Computed values

compound; space group; case; method; result
orthorhombic Au2O4Zn; Fddd; -; DFT-r2SCAN; "rigidity modulus 27 GPa; E-modulus 74 GPa"
hexagonal C5ErNb4; P63/mmc; -; DFT-r2SCAN; "rigidity modulus 180 GPa; E-modulus 441 GPa"
double perovskite Ba2MoO6Zn; -; -; DFT-r2SCAN; "rigidity modulus 63 GPa; E-modulus 164 GPa"
rhombohedral BaF6Ni; R-3m; -; r²SCAN+U; "rigidity modulus 25 GPa; E-modulus 66 GPa"
trigonal BaBeGeO4; P3; -; DFT-r2SCAN; "rigidity modulus 27 GPa; E-modulus 69.5 GPa"
tetragonal GaInMg5; P4/mmm; -; DFT-r2SCAN; "rigidity modulus 27 GPa; E-modulus 68 GPa"
MgZn3O4; Pm-3m; -; DFT-r2SCAN; "rigidity modulus 88 GPa; E-modulus 229 GPa"
hexagonal BBaO4Y; P-6; -; DFT-r2SCAN; "rigidity modulus 47 GPa; E-modulus 122 GPa"
triclinic AlCu17Ni3Zr13; P1; -; DFT-r2SCAN; "rigidity modulus 42 GPa; E-modulus 115 GPa"
cubic GaNi; P213; -; DFT-r2SCAN; "rigidity modulus 71 GPa; E-modulus 186 GPa"
rhombohedral CoInO3; R3c; NSP calculation; r²SCAN+U; "rigidity modulus 104 GPa; E-modulus 265 GPa"
sperrylite (As2Pt); -; -; DFT-r2SCAN; "rigidity modulus 99.3 GPa; E-modulus 245 GPa"
rhombohedral AgHf4N3; R-3m; -; DFT-r2SCAN; "rigidity modulus 110.4 GPa; E-modulus 279 GPa"
Li2SeO4·H2O; P1; -; DFT-r2SCAN; "rigidity modulus 16.6 GPa; E-modulus 42.9 GPa"
HgHf(BO3)2; R-3; -; DFT-r2SCAN; "rigidity modulus 38 GPa; E-modulus 106 GPa"
ThCoC2; Amm2; -; DFT-r2SCAN; "rigidity modulus 97.8 GPa; E-modulus 252 GPa"
monazite-type BiO4P; -; -; DFT-r2SCAN; "rigidity modulus 49 GPa; E-modulus 128 GPa"
orthorhombic HfO3Yb; Pnma; -; DFT-r2SCAN; "rigidity modulus 91 GPa; E-modulus 233 GPa"
orthorhombic TmZn3; Pnma; -; DFT-r2SCAN; "rigidity modulus 49 GPa; E-modulus 124 GPa"
hexagonal Ag5Yb; P63mc; -; DFT-r2SCAN; "rigidity modulus 21 GPa; E-modulus 58 GPa"
orthorhombic AlH4Li; Cmmm; -; DFT-r2SCAN; "rigidity modulus 31 GPa; E-modulus 73 GPa"
monoclinic CsS2Sb; Cm; -; r²SCAN+rVV10; "rigidity modulus 14.5 GPa; E-modulus 37 GPa"
monoclinic NbO4Sm; P21/c; -; DFT-r2SCAN; "rigidity modulus 60 GPa; E-modulus 159 GPa"
tetragonal AgF4Na; I4/mcm; -; DFT-r2SCAN; "rigidity modulus 23 GPa; E-modulus 58 GPa"
SmVO4; P21/c; -; DFT-r2SCAN; rigidity modulus 48 GPa
L21 Co2MnSi; -; -; DFT-r2SCAN; "rigidity modulus 129 GPa; E-modulus 328 GPa"
rhombohedral Cu4P2Sr; R-3m; -; DFT-r2SCAN; "rigidity modulus 31 GPa; E-modulus 84 GPa"
Sr2I3Br; Pmc21; -; r²SCAN+rVV10; "rigidity modulus 9.6 GPa; E-modulus 25 GPa"
rhombohedral C4ErNb3; R-3m; -; DFT-r2SCAN; "rigidity modulus 189 GPa; E-modulus 458 GPa"
cubic AlRe2Ti; Fm-3m; -; DFT-r2SCAN; "rigidity modulus 61.2 GPa; E-modulus 169 GPa"
Co8Al3B6; Cmmm; -; DFT-r2SCAN; "rigidity modulus 133 GPa; E-modulus 335 GPa"
tetragonal BaBr4Li2; I-42m; -; r²SCAN+rVV10; "rigidity modulus 11.5 GPa; E-modulus 29.5 GPa"